Calculated properties

Ruddlesden-Popper phase Ba4Hf3O10, (001) film, +2% biaxial, Cmce, axes from the ideal Ruddlesden-Popper cell, labelled a ≤ b / PBEsol (remark: the same calculation in PBEsol on the r2SCAN+rVV10 structure missed its lab check; functionals give different space groups) / optical permittivity along a: 4.55 / optical permittivity along b: 4.55 / optical permittivity along c: 4.62
perovskite PbTiO3, (111) film at +2% biaxial strain, space group Cm, pseudocubic axes a ≤ b ≤ c / PBEsol on r²SCAN+rVV10 geometries (remark: this method missed its lab check) / optical permittivity along a: 7.33 / optical permittivity along b: 7.33 / optical permittivity along c: 7.00
rutile TiO2 with 4 Sb for Ti and 1 Ti vacancy in 16 formula units, lowest arrangement found, stress-free, space group C2/m, the ideal rutile cell's axes a ≤ b / PBEsol (remark: the same calculation in PBEsol on the r2SCAN+rVV10 structure missed its lab check; the rutile cell can't hold a distortion that may lower it) / optical permittivity along a: 5.76 / optical permittivity along b: 5.81 / optical permittivity along c: 6.88
perovskite (BaZrO3)_8 cell with 1 O missing and Al occupying 2 of the Zr positions, most stable configuration found, relaxed to zero stress, Amm2, apc ≤ bpc ≤ cpc / LDA (remark: the same calculation in PBEsol on the r2SCAN+rVV10 structure missed its lab check) / optical permittivity along a: 4.72 / optical permittivity along b: 4.72 / optical permittivity along c: 4.72
Sn-alloyed RP Sr5Ti4O13 (2 Ti → Sn per 2 f.u.), lowest arrangement found, stress-free, space group Aea2, the ideal Ruddlesden-Popper cell's axes a ≤ b / PBEsol on r²SCAN+rVV10 geometries (remark: this method missed its lab check; its symmetry isn't settled) / optical permittivity along a: 5.37 / optical permittivity along b: 5.37 / optical permittivity along c: 5.18
(100)-oriented anatase TiO2/HfO2 superlattice, 2/1 superlattice, fully relaxed, space group C2/m, axes of the ideal anatase cell / LDA (remark: the same calculation in PBEsol on the r2SCAN+rVV10 structure missed its lab check; functionals give different space groups) / optical permittivity along a: 6.02 / optical permittivity along b: 5.86 / optical permittivity along c: 5.56
(Nb_Mg)_2(Li_Mg)_6 in rock-salt MgO, 16-f.u. cell, lowest arrangement found, stress-free, space group Fmmm, pseudocubic axes a ≤ b ≤ c / PBEsol (remark: the same calculation in PBEsol on the r2SCAN+rVV10 structure missed its lab check) / optical permittivity along a: 3.71 / optical permittivity along b: 3.66 / optical permittivity along c: 3.66
8-formula-unit perovskite SrZrO3 cell containing 1 Bi and 1 Na in place of Sr atoms, minimum-energy configuration among those sampled, fully optimized, P1 symmetry, a ≤ b ≤ c in pseudocubic notation / PBEsol on r²SCAN+rVV10 geometries (remark: this method missed its lab check; functionals give different space groups) / optical permittivity along a: 4.88 / optical permittivity along b: 4.82 / optical permittivity along c: 4.79